DFT results

Hf4TiSnS12 (P-1)
functional: PET-OMAD-S+D3(BJ) (machine-learned potential)
mean atomic volume: 19.9 Å^3/atom

(100) SiGeN2O surface (P2_1, #4), 4.8 Å thick layer
functional: HSE06@PBE
EA: 3.46 eV

SrLi4Se2I2 (P4/mmm, #123)
functional: HSE06@PBE
calculated largest E_g near the Fermi energy: 3.100 eV
calculated E_LUMO − E_HOMO: 3.100 eV

Zn2CdTe3 (I-4m2, #119)
functional: MACE-MPA-0 (machine-learned potential)
mean atomic volume: 32.0 Å^3/atom

W2Se3S (Cm, #8)
functional: PBE+D3(BJ)
ε_s: 13.0

Au2AgSn (Cmcm), (001) surface, 9.8 Å film
functional: GGA-PBEsol
surface energy γ: 0.66 J/m²

(010) SnGe4Si surface (Imm2, #44), 8.2-Å-thick slab passivated with hydrogen
functional: PET-OMat-S (machine-learned potential)
excess energy per unit surface area vs. the bulk and free H2 molecules: 0.238 J/m²

SnSiGe2 (Pmm2, #25)
functional: GFN1-xTB (tight binding)
mean atomic volume: 25.5 Å^3/atom

Pt2Mo-type Ni2Mo
functional: LDA
electronic density of states near the Fermi level (within about 0.2 eV): 0.706 states/eV per atom
average v_F: 3.884 10⁵ m/s

(100) ZnBaPF surface (P4/nmm, #129), 6.3 Å thick layer
functional: RPBE
remark: doubtful: it includes the strain energy of another functional's geometry
surface energy γ: 0.50 J/m²

CrNaSe2 (R-3m, #166), Cr-site Pt, doped with 25% platinum
functional: PW91
remark: doubtful: the moment doesn't fit the electron count, so bands are partly filled on this k-mesh
total spin magnetic moment of the cell: 8.401 Bohr magnetons
highest spin magnetic moment among all atomic sites: 2.803 Bohr magnetons

indium arsenide (InAs), (110)-cut slab, t ≈ 9 Å, outermost As atoms replaced with P
functional: r2SCAN+D4
ionization potential (IP): 5.34 eV

zirconia (ZrO2), (001)-cut slab, t ≈ 14 Å, outermost O atoms replaced with S
functional: vdW-DF-cx
EA: 4.58 eV

AlRhRu (I4mm, #107)
functional: GGA-PBE
electronic density of states near the Fermi level (within about 0.4 eV): 1.236 states/eV per atom

RuTiBa2O6 (P4/mmm, #123)
functional: AM05
electronic density of states near the Fermi level (within about 0.4 eV): 0.354 states/eV per atom
spin polarisation near the Fermi level: 1.95 %
highest spin magnetic moment among all atomic sites: 0.119 Bohr magnetons

magnesium sulfide (MgS) (P6_3mc, #186), neutral Mg-site vacancy (site 3 of 4), 64-atom host supercell, S-rich regime
functional: GGA-PBEsol
E_form: 3.17 eV

InAlNSb (R3m)
functional: r²SCAN
lattice parameter along the a axis: 3.917 Å
lattice parameter c: 19.56 Å

HgCdSSe (Pmm2, #25)
functional: HSEsol
calculated largest E_g near the Fermi energy: 0.793 eV
calculated E_LUMO − E_HOMO: 0.793 eV

Ga2In2S3Se (P3m1, #156), In-site Zn (next to 1 In and 3 Se), +1.5% (0001) epitaxial strain, dopant fraction 1/8
functional: PBE+D3(BJ)
remark: doubtful: the moment doesn't fit the electron count, so bands are partly filled on this k-mesh
calculated largest E_g near the Fermi energy: 0.234 eV
calculated E_LUMO − E_HOMO: 0.000 eV

(11-20) AlBN2 surface (R3m, #160), 8.5 Å thick layer
functional: GGA-PBEsol
ionization potential (IP): 5.06 eV

gallium(II) sulfide (GaS) (R-3m, #166), neutral S self-interstitial, (0001) biaxial strain ε = +2.4%, 52-atom cell, S-rich limit
functional: PBE+D3(BJ)
E_form: 1.32 eV

rutile-type silica, neutral Li interstitial, 24-atom host supercell, Si-rich regime
functional: GGA-PBEsol
E_form: 4.77 eV

Al4As2SbP (R3m, #160), neutral As-site vacancy (site 1 of 2), supercell of 32 atoms
functional: LDA
average outward movement of the atoms coordinating the defect site: -0.268 Å
displacement d_max of the most displaced host atom: 0.424 Å

Ge3Si3N8 (Pm, #6), neutral N-site vacancy (site 4 of 8), 28 atoms per supercell, pure elements as reference
functional: GGA-PBEsol
remark: doubtful
E_form: 2.72 eV